Within HSE, one Cl atom replacing one O atom in amorphous In-Ga-Zn oxide (In:Ga:Zn atomic ratio 3:1:1) (O site, d(Ga–O) = 1.85, 1.95 Å and d(In–O) = 2.16 Å in the defect-free cell) (remark: a learned potential made the glass; not checked against measurements; one site in one model) is found to have a Fermi level, counted upwards from the conduction band minimum, at which the ion takes two electrons and parts into a neutral O vacancy and a distant ion (charge +1) of 1.20 eV.
Within HISS, the point defect $\mathrm{Sn_{Hf}}$ in hafnon (hafnium orthosilicate) (spin state with total moment 1 μB for defect charge +1 and 0 μB for defect charge 0) (remark: from an extrapolated curve; such barriers missed their lab check, and real ones can be far lower) is found to have an activation barrier for capture of a hole at charge 0, Marcus model of 0.17 eV.
the 2-cation-layer free-standing (001) slab of α-PbO$_2$-structured TiO$_2$ (Pbcn) (Miller indices referred to a 4.5 × 5.5 × 4.9 Å cell, clean surface) was studied in one-shot HSE06 on r2SCAN+rVV10 orbitals and geometries (remark: not checked against measurements; the film left that phase as it relaxed, and what it became depends on the search; one-shot gaps come out too wide in this compound; the k-mesh can miss a band edge), where its EA (average of both surfaces) equals 4.40 eV and its theoretical E$_g$ (counting any surface states) equals 5.28 eV.
Within optB86b-vdW on r2SCAN geometries, vacancy-mediated Mo diffusion in hexagonal dipalladium silicide (Pd$_2$Si) (P$\bar{6}$2m) (replacing palladium, with a palladium-site vacancy as its partner) (remark: not checked against measurements) is found to have a solute–vacancy binding energy (positive = attractive) of 0.24 eV.
Within PBEsol on HSE06 geometries, the $\mathrm{La_{Hf}}$–$\mathrm{Y_{Hf}}$ complex in ordered Hf$_{0.5}$Zr$_{0.5}$O$_2$ (Pc) (polar orthorhombic phase, Hf and Zr in alternate (001) planes, charge -1, spin 1/2, about C1 symmetry, nucleus: Zr with 7 O at 2.03 to 2.28 Å, 2.07 Å from the atom with the most spin) (remark: this charge is never the stable one; the isotropic part lacks core polarization) is found to have an anisotropic component (A∥ − A$_{iso}$)/2 of the ⁹¹Zr hyperfine tensor of 0.51 MHz.
a Se vacancy with added H near the interface of amorphous Al$_2$O$_3$ on monolayer WSe$_2$ (1L-WSe$_2$ side of interface 1, defect-interface separation 1.6 Å) was studied in HSE06+D3(BJ) (remark: one site in one model; this method missed its lab check), where its a$_{iso}$ (183W, atom with the most spin, q = -2) equals -43.1 MHz.
Within HSE, the $\mathrm{Ti_{Hf}}$–$\mathrm{H_{i}}$ complex in o-hafnium dioxide (Pca2$_1$) (charge -2, spin 1/2, about C1 symmetry, nucleus: H with 3 Hf at 1.95 to 2.54 Å and 2 O at 2.12 to 2.14 Å, part of the defect, 2.62 Å from the atom with the most spin) (remark: the electron may be partly the host's own) is found to have a ¹H isotropic hyperfine coupling constant of -1.09 MHz, an axial component b of the ¹H hyperfine tensor (with A∥ = a + 2b) of 4.85 MHz and a ∫(ρ↑ − ρ↓) dV over the atom's Voronoi cell of 0.008 electrons.
Within HSE, the $\mathrm{Cl_{O}}$–$\mathrm{Mg_{Al}}$ complex in sapphire (aluminium oxide) (charge +1, spin 1/2, about C1 symmetry, nucleus: Mg with 4 O at 1.86 to 2.22 Å and 1 Cl at 2.32 Å, part of the defect, 2.62 Å from the atom with the most spin) (remark: this charge is never the stable one) is found to have a magnesium-25 quadrupole coupling constant eQV_zz/h of 17.3 MHz, an asymmetry of the EFG tensor of 0.61 and a ∫(ρ↑ − ρ↓) dV over the atom's Voronoi cell of 0.001 electrons.
An In atom (bonded to 5 O; 2.67 Å from the defect) at interstitial H (charge -1; as H on metal; nearest metals In at 1.8 Å, In at 2.7 Å, Zn at 2.9 Å, In at 2.9 Å and Zn at 3.5 Å) in amorphous In-Zn mixed oxide with a molar In-to-Zn ratio of 1:1 was studied in HSE06 on r2SCAN geometries (remark: such values missed their lab check, which had only other elements; a learned potential made the glass; the structure isn't a minimum in HSE06; usually not the lowest form at this charge), where its C_Q (e²qQ/h) of ¹¹⁵In equals -237 MHz.
a Si vacancy near the interface of HfO$_2$/SiO$_2$ on Si (110) (2.7 Å into the Si from interface 4, the lower (110) face of Si against SiO2, at a site bonded to 4 Si, Fermi level at the VBM of Si, against Si) was studied in HSE (remark: one site in one model; a nearby site is lower; a lower state of another sort isn't counted; not checked against measurements), where its defect formation energy in charge state 0 equals 3.20 eV.
The point defect $\mathrm{Co_{Ge}}$ in rutile germanium oxide (charge -2, spin 3/2, about D2h symmetry, nucleus: O with 3 Ge at 1.86 to 1.90 Å, 4.38 Å from the atom with the most spin, mean of 2 alike) was studied in HSE, where its ¹⁷O hyperfine coupling (A$_{xx}$ + A$_{yy}$ + A$_{zz}$)/3 equals -2.81 MHz, its uniaxial hyperfine constant b of the oxygen-17 nucleus (A∥ = a + 2b) equals -0.24 MHz, its C$_Q$(¹⁷O) equals 7.55 MHz, its asymmetry of the EFG tensor equals 0.10, its ∫(ρ↑ − ρ↓) dV over the atom's Voronoi cell equals 0.003 electrons and its atomic s spin population ρ$_s$ (PAW sphere) equals 0.001 electrons.
Within ωB97M-V//r2SCAN+rVV10, ZrCl$_4$ on a GaAs(110) slab terminated by one OH per top Ga atom and one H per top As atom (coverage 0.74 per nm², reacted: split into ZrCl3 (on O) and Cl (on Ga), 1 Zr-Cl bond opened) (remark: not checked against measurements; the surface is metastable, as it has a lower form; other products may be lower) is found to have a reactive adsorption energy E$_{ads}$ vs. gas-phase adsorbate (more negative = stronger binding) of -2.21 eV.
the surface reaction Ir(CH$_2$CHCH$_2$)(CO)$_3$(ads) + O(ads) → Ir(CH$_2$CHCH$_2$)(CO)$_2$(ads) + CO$_2$(ads) on Ir(100) was studied in harmonic transition-state theory on r2SCAN+rVV10//rev-vdW-DF2 (remark: the same calculation in rev-vdW-DF2 missed its lab check on barriers; only an estimate, as no saddle converged), where its 200 °C forward rate constant per site at unit coverages, log10(k/s⁻¹) equals -0.4, its 300 °C forward rate constant per site at unit coverages, log10(k/s⁻¹) equals 2.0, its 400 °C forward rate constant per site at unit coverages, log10(k/s⁻¹) equals 3.7 and its log10(k$_{rev}$/s⁻¹) at 300 °C, per site at unit coverages equals 5.6.
Within r2SCAN on HSE06 geometries, Tc on Ti's site in tetragonal SrTiO3 (I4/mcm) (charge +1, spin 1, about C1 symmetry, nucleus: O with 1 Ti at 1.90 Å, 1 Tc at 2.01 Å and 2 Sr at 2.71 to 2.75 Å, 2.01 Å from the atom with the most spin) (remark: some of the distortion may be the host's own; in a test radical the isotropic part was over 25% off the all-electron value) is found to have a ¹⁷O hyperfine coupling (A$_{xx}$ + A$_{yy}$ + A$_{zz}$)/3 of -2.12 MHz and a uniaxial hyperfine constant b of the oxygen-17 nucleus (A∥ = a + 2b) of 2.12 MHz.
The $\mathrm{Mg_{Si}}$–$\mathrm{S_{O}}$ complex in quartz (silicon dioxide) (P3$_2$21) (global-minimum configuration found for each charge state) was studied in HSE (remark: not checked against measurements), where its relaxation volume ΔV$_{rel}$ of the 0 charge state equals 7.8 Å3, its formation energy sensitivity to equibiaxial tensile strain in the (001) plane for the defect with charge 0, ∂E$_{form}$/∂ε equals 13 meV/%, its lowest slope of formation energy vs. tensile strain among defect orientations, uniaxial stress along [100], charge 0 equals -74 meV/% and its strain derivative of the defect formation energy for uniaxial stress along [100] (tensile strain positive), charge state 0, maximum over defect orientations equals 70 meV/%.
A Ga atom (neighbours O at 1.87, 1.93, 1.97 and 2.02 Å; H at 1.67 Å; nearest metal Ga at 2.82 Å; 1.67 Å from the defect) at an O vacancy with two H 3.9 and 4.1 Å away (charge 0; as two H on metals; the missing O was bonded to 3 Ga; the metals nearest to the vacant site are Ga at 2.1 Å, Ga at 2.1 Å, Ga at 2.8 Å, Ga at 2.9 Å and Ga at 2.9 Å) in amorphous In-Ga mixed oxide with a molar In-to-Ga ratio of 1:5 was studied in LAK ΔSCF on r2SCAN geometries (remark: not checked against measurements; a learned potential made the glass; includes a lasting rearrangement of the glass), where its XPS chemical shift ΔE$_b$ of the Ga 2p level relative to its mean in the defect-free film equals -0.27 eV.
Sc at the Σ5 symmetric tilt GB in bcc Mo with boundary plane (310) and tilt axis [001] (substitutional at Mo site, 6.37 solute atoms/nm²) was studied in r2SCAN + Landauer transport (remark: this method missed its lab check on pure metals' clean boundaries; may not be converged), where its segregation-induced change in GB specific resistance equals 0.989 fΩ m², its resistance-area product equals 1.66 fΩ m², its average electron reflection coefficient equals 67.1 % and its area-normalized Landauer conductance equals 0.4047 ×10¹⁵ S/m².
Within LC-ωPBE-D3(BJ)/SMD//B3LYP-D4, Si-O bond breaking by F⁻(aq) in SiO$_2$ modeled as a SiF$_3$-OSiH$_3$ cluster (no extra explicit H2O, [etchant] = 1 M, associative mechanism) (remark: this method missed its lab check; the vibrations don't confirm a saddle; with so few waters the separated reactants lie too high, so the etchant seems too reactive) is found to have a ΔG‡(TS1) vs. separated reactants (Si–F formation, 25 °C) of 22.0 kJ/mol.
An O atom (of a hydroxyl; neighbours In at 2.20 Å (which has 5 O), In at 2.21 Å (6 O), Zn at 2.38 Å (5 O); H at 0.965 Å; 0.97 Å from the defect) at interstitial H (charge -1; as a hydroxyl; nearest metals Zn at 2.6 Å, Zn at 2.6 Å, In at 2.6 Å, In at 2.6 Å and Ga at 2.7 Å) in amorphous indium gallium zinc oxide with an atomic ratio of In:Ga:Zn = 5:1:3 was studied in LAK ΔSCF on r2SCAN geometries (remark: a learned potential made the glass; metals trap two of the electrons, and in HSE06 such forms are almost never as stable as charge +1; includes a lasting rearrangement of the glass; without the cell's charged background, about 0.2 eV higher per unit of positive charge), where its XPS chemical shift ΔE$_b$ of the O 1s level relative to its mean in the defect-free film equals 1.39 eV.
Within r2SCAN+rVV10 on rev-vdW-DF2 geometries, an ordered monolayer of the thiol C8H18S (R-SH → RS* + H*, R = octyl, H* on a surface anion) on bare monoclinic ZrO$_2$(001) substrate (remark: not checked against measurements; the surface may rebuild to a lower form; a small difference, which magnifies errors; at one density or more, includes a rearrangement of the surface) is found to have a ΔE per added molecule (2.48 → 3.73 molecules/nm², ΔE < 0 favorable) of -2.3 eV.
The $\mathrm{Zn_{Si}}$–$\mathrm{F_{i}}$ complex in elemental silicon (Si) (spin state with total moment 1 μB for defect charge 0 and 0 μB for defect charge -1) was studied in DD-r2SCAN (remark: from an extrapolated curve; such barriers missed their lab check, and real ones can be far lower), where its classical electron trapping barrier from configuration-coordinate potential energy curves, defect charge 0 before capture equals 0.37 eV and its classical hole-capture energy barrier from the crossing of the configuration-coordinate curves, initial charge -1 equals 0.28 eV.
Within HSE, the point defect $\mathrm{C_{Se}}$ in cubic ordered Mg$_{0.25}$Zn$_{0.75}$Se (P$\bar{4}$3m) (ordered alloy, chemical potentials referenced to the elemental phases) (remark: not checked against measurements) is found to have a formation energy for E$_F$ in the middle of the band gap of 5.88 eV, a stable charge state q at midgap E$_F$ of -1 e, a formation energy at the VBM for charge state +3 of 5.38 eV, a formation energy at the VBM for charge state +1 of 5.85 eV, a formation energy at the VBM for charge state 0 of 6.51 eV and a formation energy at the VBM for charge state -1 of 7.20 eV.
Hf-O bond breaking by F⁻(aq) in HfO$_2$ modeled as a HfF$_3$-OHf(OH)$_3$ cluster (3 additional explicit water molecules, 1 M etchant, pathway in which the metal first binds the incoming group) was studied in LC-ωPBE-D3(BJ)/SMD//B3LYP-D4 (remark: this method missed its lab check; includes the metal's uptake of water; the metal may hold too few waters; forms with a further bridge, which can be much lower, were left out), where its free energy of the pre-reaction complex with respect to the isolated reactants at 25 °C equals -88.8 kJ/mol, its ΔG‡(TS1) vs. separated reactants (Hf–F formation, 25 °C) equals -68.8 kJ/mol, its relative Gibbs energy ΔG of the intermediate (bond uncleaved, incoming non-water group bound to the metal, 25 °C, separated reactants as zero) equals -157.9 kJ/mol, its free energy of the second transition state (Hf–O bond breaking) relative to the isolated reactants at 25 °C equals -85.2 kJ/mol and its ΔG(separated reactants → product complex) at 25 °C equals -114.4 kJ/mol.
Interstitial O next to a vacancy of Nb in Nb (Im-3m) was studied in RPBE + defect scattering theory, where its residual resistivity per atomic percent in the dilute limit equals 7.51 μΩ cm per at.%.